α-cristobalite SiO2(101) with a single-silanol density of 4.9 nm⁻², reaction O-AlEt2* + H2O2 → O-AlEt(OOH)* + C2H6 (co-reactant's ligand exchange; following O-H* + AlEt3 → O-AlEt2* + C2H6; the grafted Al is bonded to one O and one OH of the surface), in-plane supercell area of 1.63 nm² / HSE06-D3(BJ)//r2SCAN+rVV10 with a CCSD(T) cluster correction (remark: not checked against measurements; includes a rearrangement of the surface) / adsorption energy E_ads of the reactant (negative = exothermic) -0.85 eV
clean (-111)-oriented slab of monoclinic HfO2, etch step Cl2(g) → Cl (on 1 Hf and 1 O) + Cl (on 1 Hf), with the surface's Hf-O parted (Cl2 breaking its Cl-Cl bond), surface area of 1.31 nm² per cell / rev-vdW-DF2//r2SCAN+rVV10 (remark: not checked against measurements) / E_ads before reaction (negative = bound) -0.66 eV / energy of reaction, separated reactants to product -0.68 eV
(001)-oriented Si with an otherwise Cl-saturated 2×1 surface reconstruction, reaction Si3H8(g) → Si3H7* + H* (dissociative adsorption) at the two atoms of one dimer (bare Si and bare Si), in-plane supercell area of 2.36 nm² / RPBE//r2SCAN+rVV10 (remark: not checked against measurements) / adsorption energy E_ads of the reactant (negative = exothermic) 0.18 eV / final-state energy referenced to the separated reactants -1.55 eV
Si0.5Ge0.5(100) fully covered by OH–Si–Ge–H dimers, with the adsorbates on alternating sides of the row, etch step (*Ge)2(*GeH)Si(OH) + HF(g) → (*Ge)(*GeH)SiF(OH) + *GeH (HF breaking the Si-Ge back bond), attack on the 2.38 Å bond of the Si with pre-reaction bonds to O (1.66 Å) and Ge (2.38, 2.39, 2.46 Å), in a cell of 1.22 nm² / RPBE//r2SCAN+rVV10 (remark: not checked against measurements; one random arrangement of the alloy) / adsorption energy E_ads before reaction (negative = exothermic) -0.35 eV / relative energy of the product (separated reactants = 0) -0.15 eV / net energy change from non-interacting reactants to product at the preferred site among those tested -0.36 eV
bare GaN(10-10), reaction ZnEt2 → ZnEt* + Et* (dissociative adsorption), in-plane supercell area of 0.99 nm² / r2SCAN+rVV10 (remark: not checked against measurements; crowded by its periodic images) / adsorption energy E_ads of the reactant (negative = exothermic) -1.66 eV
Ge(110) surface with each topmost Ge atom bonded to one H atom, etch step (*Ge)(*GeH)2GeCl + HCl(g) → (*GeH)2GeCl2 + *GeH (HCl breaking the Ge-Ge back bond), simulation cell of 1.36 nm² / HSE06-D3(BJ)//r2SCAN+rVV10 (remark: not checked against measurements) / adsorption energy E_ads before reaction (negative = exothermic) -0.23 eV / relative energy of the product (separated reactants = 0) -0.02 eV
clean (110) surface of GaSb, reaction As(CH3)3(g) → As(CH3)2* + CH3* (dissociative adsorption; As(CH3)2 goes to the Sb atom and CH3 to the Ga atom) at two bonded surface atoms (bare Ga and bare Sb), A = 1.58 nm² per surface cell / r2SCAN+rVV10 (remark: not checked against measurements) / E_ads before reaction (negative = bound) -1.13 eV / product energy referenced to the separated reactants, at the energetically preferred site found -1.02 eV